HISS run on perovskite sodium iron trifluoride(100) surface, 5.7 Å slab finished: magnetic moment per atom = 0.80 μB/atom
r²SCAN+D3(BJ)-ATM run on rock-salt tantalum(IV) carbide finished: density of states within about 0.4 eV of the Fermi energy = 0.304 states/eV per atom
DFT (LDA) run on strontium zinc bismuth hydride SrZnBiH (#156), (112̄0) slab, 13.5 Å slab finished: ionization potential (IP) = 4.50 eV
DFT-r2SCAN run on Ni₃Te₂Se₄(010) surface (#12), 3.7 Å slab finished: WF = 4.93 eV